DFT results

[HSE06 ΔSCF] GeO2 on (001) germanium, Ge atom (bonded to 4 Ge at 2.45 to 2.50 Å; 3.2 Å from the defect's centre; 2.0 Å into the Ge from the interface) at interstitial H (charge +1; 4.1 Å into the Ge from the interface) in a stack (remark: atoms' shifts narrowly missed their lab check; one small model of the interface): Ge 2p BE shift vs. the same atom without the defect = 0.33 eV
[r2SCAN ΔSCF] α-aluminium oxide, Ge-La pair (Ge_Al–La_Al), charge -1, atom: Ge with 6 O at 2.04 to 2.32 Å, part of the defect (remark: such values missed their lab check): Ge 2p core-level binding energy shift relative to substitutional Ge on the Al site in charge state +1 = -2.98 eV, initial-state term of ΔEB(Ge 2p) (reference: Ge on the Al site, defect charge +1) = -2.84 eV, core-hole screening contribution to the Ge 2p binding-energy shift with respect to substitutional Ge_Al with charge +1 = -0.14 eV
[HSE06 ΔSCF] pseudomorphic Si0.5Ge0.5 on Si(001), Ge atom (bonded to 3 Si at 2.41 to 2.56 Å; 2.1 Å from the defect's centre; 0.7 Å into the Si0.5Ge0.5 from the interface) at a Si vacancy (charge 0; 2.1 Å into the Si0.5Ge0.5 from the interface) in a stack (remark: atoms' shifts narrowly missed their lab check; one small model of the interface): Ge 2p XPS chemical shift relative to the average binding energy inside defect-free Si0.5Ge0.5 = -0.09 eV
[PBEsol ΔSCF on r2SCAN geometries] alpha-germanium, Sb-vacancy complex (Sb_Ge–V_Ge), at the measured lattice, charge -3, atom: Ge with 4 Ge at 2.49 to 3.20 Å, 2.0 Å from the defect (remark: such values missed their lab check; one k-point can split like atoms by about 0.3 eV): binding-energy shift of the Ge 2p photoemission peak from its position in the defect-free material = -1.09 eV
[PBEsol ΔSCF on HSE06 geometries] SiO2/Si0.75Ge0.25(001) strained to Si, Ge atom (bonded to 3 Si at 2.38 to 2.41 Å and 1 Ge at 2.43 Å; 4.8 Å from the defect's centre; 6.2 Å into the Si0.75Ge0.25 from the interface) at interstitial H (charge -1; 8.7 Å into the Si0.75Ge0.25 from the interface) in a stack (remark: atoms' shifts narrowly missed their lab check; one small model of the interface; the alloy is an ordered stand-in): Ge 2p BE shift vs. the same atom without the defect = -0.33 eV, initial-state contribution to the Ge 2p core-level shift relative to the same atom without the defect = -0.32 eV, Ge 2p chemical shift due to final-state effects, relative to the same atom in the defect-free system = -0.01 eV
[PBEsol ΔSCF on HSE06 geometries] Al2O3 on (001) germanium, Ge atom (bonded to 1 N at 1.92 Å and 3 Ge at 2.43 to 2.54 Å; bonded to the added N; 1.9 Å into the Ge from the interface) at a Ge dangling bond (backed by three Ge) with N in place of the Ge (charge 0; 1.1 Å into the Ge from the interface) in a stack (remark: atoms' shifts narrowly missed their lab check; one small model of the interface): Ge 2p BE shift vs. the same atom without the defect = 0.38 eV, initial-state contribution to the Ge 2p core-level shift relative to the same atom without the defect = 0.36 eV, Ge 2p chemical shift due to final-state effects, relative to the same atom in the defect-free system = 0.02 eV
[HSE06 ΔSCF] SiO2 on relaxed Si0.25Ge0.75(001), Ge atom (bonded to 1 F at 1.75 Å, 1 Si at 2.45 Å and 2 Ge at 2.47 to 2.50 Å; bonded to the added F; 0.5 Å into the Si0.25Ge0.75 from the interface) at a Ge dangling bond (backed by two Ge and one Si) with added F (charge 0; 0.2 Å into the amorphous SiO2 from the interface) in a stack (remark: atoms' shifts narrowly missed their lab check; one small model of the interface; the alloy is an ordered stand-in): Ge 2p XPS chemical shift relative to the average binding energy inside defect-free Si0.25Ge0.75 = 0.83 eV
[HSE06 ΔSCF on r2SCAN geometries] wurtzite gallium mononitride (space group P6_3mc), Be-Ge pair (Be_Ga–Ge_Ga), charge 0, atom: Ge with 4 N at 1.86 to 1.91 Å, part of the defect (remark: such values missed their lab check): Ge 2p core-level binding energy shift relative to substitutional Ge on the Ga site in charge state +1 = -0.51 eV